DFT results

Task: estimate the r2SCAN meta-GGA result for Ir4Mg5Tm [P4/m].
Answer: ΔE vs. competing phases 55 meV/atom and DOS(E_F) 0.31 per eV per atom

Q: What does r²SCAN+rVV10 give for Tc2LaCsO6 [Fm-3m]?
A: The ΔE vs. competing phases is 115 meV/atom.

Task: estimate the r2SCAN meta-GGA result for Bi2LuLi3 [I-42d].
Answer: ΔE vs. competing phases 63 meV/atom

Q: What does r²SCAN+rVV10 give for K3Au3Bi2 [R-3m]?
A: The ΔE vs. competing phases is -19 meV/atom.

Task: estimate the r2SCAN meta-GGA result for VMn2F6 [P4_2/mnm].
Answer: ΔE vs. competing phases 2 meV/atom

Task: estimate the r2SCAN meta-GGA result for Rb2SF6 [C2/m].
Answer: ΔE vs. competing phases 18 meV/atom

Q: What does HSE06 hybrid DFT give for CaYO4N [Cmm2]?
A: The ΔE vs. competing phases is 134 meV/atom.

Q: What does r2SCAN meta-GGA give for MnO2H [C2/m]?
A: The ΔE vs. competing phases is 40 meV/atom.

Q: What does r2SCAN meta-GGA give for V3BrCl5 [Cm]?
A: The ΔE vs. competing phases is 34 meV/atom.

Q: What does r2SCAN meta-GGA give for Al2Na2K4H11 [P4mm]?
A: The ΔE vs. competing phases is 32 meV/atom and the atomization energy per atom is 2.32 eV per atom.

Task: estimate the r2SCAN meta-GGA result for Pd4BaGe4 [I422].
Answer: ΔE vs. competing phases 47 meV/atom and DOS(E_F) 0.26 per eV per atom

Task: estimate the DFT (PBE) result for BiHgBaK [F-43m].
Answer: ΔE vs. competing phases -30 meV/atom